Simulation summary

- am-InGaZnO$_4$, Zn atom (neighbours O at 1.86, 2.07 and 2.10 Å; H at 1.59 Å; nearest metal Ga at 2.72 Å; 1.59 Å from the defect) at interstitial H (charge -1; as H on metal; nearest metals Zn at 1.6 Å, Zn at 1.7 Å, Ga at 2.5 Å, Ga at 2.8 Å and In at 3.5 Å): r2SCAN (remark: such values missed their lab check; a learned potential made the glass; usually not the lowest form at this charge; includes a lasting rearrangement of the glass) ⁶⁷Zn quadrupolar coupling constant C_Q -31.6 MHz, quadrupole asymmetry parameter η 0.84
- bare Ru(0001) slab, reaction HfCl4 → HfCl3* + Cl* at a full inhibitor layer of isopropanol (bound by iPrOH → C3H7O* + ½ H2; 3.8 per nm²), less one molecule per cell,, surface cell area 1.57 nm²: rev-vdW-DF2//r²SCAN+rVV10 (remark: not checked against measurements; the inhibitors move aside, over an unknown barrier) reaction energy from the separated reactants to the adsorbed products -1.80 eV